First-principles data

Formula  Symmetry  Functional  Theoretical bandgap [eV]
Cu2SiSe3  Cc, #9  HSE06  1.4
Rb2ZrAs2  I-42d, #122  r2SCAN+rVV10  1.3